Computed values

1. a-Sc$_2$O$_3$, reaction Sc-O + H2O → Sc-OH + H-O of one molecule with one Sc-O bond, post-reaction structure, one 2.02 Å bond selected for a low transition state, 6 O on the attacked Sc, 3 Sc on the leaving O, angles to that bond at O of 98° and 123°: r²SCAN+rVV10 (remark: a learned potential made the glass; other bonds change too; the attacked bond doesn't fully break) Bader charge on Sc at the site of attack 2.06 e, leaving O Bader charge -1.35 e, net Bader charge on the reacting molecule's O -1.34 e, net Bader charge on the transferring H 0.63 e